At the rSCAN level, Mg4MoTeO10 in Amm2 (remark: doubtful: it includes the strain energy of another functional's geometry) shows a Mg<sub>2</sub>TeO<sub>5</sub>–Mg<sub>2</sub>MoO<sub>5</sub> mixing energy (Cmcm endmembers as reference) of 2.867 meV/atom.